First-principles data

## Sc₂MgB₆ (space group P6/mmm, No. 191), (10-10) facet, 18.6 Å slab
r2SCAN results
work function: 3.77 eV

## SiAs₂, neutral As monovacancy (site 3 of 4) in a sheet, supercell size: 48 atoms
HSE06 results
electron affinity: 5.02 eV

## Ni₃Co₂Fe₃ (space group P4mm, No. 99), (110) facet, 5.2 Å slab
HSE06 results
density of states within about 0.2 eV of the Fermi level: 0.197 states/eV per atom
spin polarisation near the Fermi level: 5.19 %
largest spin moment on one atom: 3.360 μB

## AlNi₃Ca₂Si₄ (space group P-4m2, No. 115), Al-site Sn, 1 of 4 replaced
PBEsol results
substitution energy: 0.85 eV

## GaZnNO (space group Pmc2₁, No. 26), (010) facet, 11.2 Å slab
LDA results
remark: doubtful: it includes the strain energy of another functional's geometry
surface energy: 1.59 J/m2

## Au₂LaGe₂ (space group I4/mmm, No. 139), Au-site Ni, 1 of 10 replaced
PBEsol results
substitution energy: -0.16 eV

## Pd₁₂Ti₃Y (space group P4/mmm, No. 123), neutral Pd-on-Ti antisite defect (site 1 of 2), supercell size: 32 atoms
mBEEF results
density of states within about 0.4 eV of the Fermi level: 0.589 states/eV per atom

## Ga₄B₂N₄AsP (space group Cm, No. 8)
r2SCAN+rVV10 results
volume: 11.8 Å³/atom

## CuZrGe (space group P4/nmm, No. 129)
r2SCAN results
volume: 16.3 Å³/atom

## Bi₂K₂Rb₃Cs (space group P3m1, No. 156), neutral K-on-Rb antisite defect (next to 4 Bi, 1 Cs, 3 K and 3 Rb), supercell size: 32 atoms
PBEsol results
density of states within about 0.4 eV of the Fermi level: 0.808 states/eV per atom

## PuNa₅O₆ (space group C2/m, No. 12), neutral O monovacancy (site 1 of 2), 36-atom supercell, elemental reference states
MACE-MPA-0 (machine-learned potential) results
formation energy: 2.90 eV

## NiPS (space group Pca2₁, No. 29), (100) facet, 10.9 Å slab
r2SCAN results
mean distance to the nearest neighbour: 2.176 Å
distance between the film's outermost nuclei: 9.606 Å
shortest distance between two atoms: 2.121 Å

## zinc-blende MgSe, Mg-site Mo, 1 of 27 replaced
PET-OMat-S (machine-learned potential) results
substitution energy: 4.53 eV

## AlY₃N (space group Cmcm, No. 63), (110) facet, 6.8 Å slab
LDA results
remark: doubtful: it includes the strain energy of another functional's geometry
surface energy: 1.36 J/m2

## YScCS (space group R3m), (11-20) surface, 8.9 Å film
WC results
remark: doubtful
work function: 2.95 eV

## Nb (space group P6₃/mmc, No. 194), (10-10) facet, 4.7 Å slab
r2SCAN+rVV10 results
work function: 3.97 eV
measured: Nb (Im-3m): work function = 4 eV (value at 0 K)